First-principles data

Ta_3/O-TiN(111) (full O layer on the next N sites), no chemical reaction with the support by r2SCAN+rVV10 (remark: this method missed its lab check; rests on an intact structure that is metastable against reacting with the surface; an idealized termination) => energy of the heaped or upright form less the flat-lying form 0.23 eV
HF attack on a Si(CH3)2(NH2)-NHSiH3 cluster representing SiCN with Si–N bond rupture in aqueous medium, extra explicit waters: 3, etchant: 1 M, mechanism: associative, path: alternative to the lowest found by PBE0-D3(BJ)/SMD//B3LYP-D4 (remark: this method missed its lab check; ωB97M-V's Si-N barriers are far below those from measured etch rates) => Gibbs energy barrier at 25 °C (largest rise from the reactants or any minimum reached first) 69.7 kJ/mol